Q: What does SCAN+rVV10 give for orthorhombic As1 P1 Sr3 in Pmmn, orthorhombic?
A: The ΔHf is -1.23 eV per atom.

Task: estimate the DFT-PBEsol result for tetragonal Au1 Ni2 W1 in I-4m2, tetragonal.
Answer: ΔHf 0.15 eV per atom

Task: estimate the PET-OMat-S (machine-learned potential) result for tetragonal Ag1 Ba1 P1 in I4_1md, tetragonal.
Answer: ΔHf -0.71 eV per atom

Task: estimate the PET-OMAD-S (machine-learned potential) result for rhombohedral MgGeN2 (magnesium germanium nitride) in R-3m, rhombohedral.
Answer: ΔHf -0.52 eV per atom

Task: estimate the hybrid DFT (HSE06) result for cubic C4 Hf1 V3 in Pm-3m, cubic.
Answer: ΔHf -0.51 eV per atom

Q: What does hybrid DFT (HSE06) give for tetragonal Ba1 Cd1 O8 W2 in I-4m2, tetragonal?
A: The ΔHf is -2.16 eV per atom.

Q: What does rVV10 give for Sn2TeSe4S2 in C2?
A: The ΔHf is -0.24 eV per atom.

Q: What does DFT (r2SCAN) give for tetragonal Be1 Cd1 Hg2 Te4 in P-42m, tetragonal?
A: The ΔHf is -0.32 eV per atom.

Task: estimate the DFT-PBEsol result for In3Tl3AlAs7 in R3m.
Answer: ΔHf -0.06 eV per atom

Q: What does PET-MAD-S 1.6 (machine-learned potential) give for tetragonal Ag2 I4 Li1 Na1 in I-42m, tetragonal?
A: The ΔHf is -0.97 eV per atom.

Task: estimate the hybrid DFT (HSE06) result for hexagonal C2 S1 Ta4 Zn1 in P-6m2, hexagonal.
Answer: ΔHf -0.66 eV per atom

Task: estimate the DFT-PBEsol result for Ta3Pt in Pm-3n.
Answer: ΔHf -0.42 eV per atom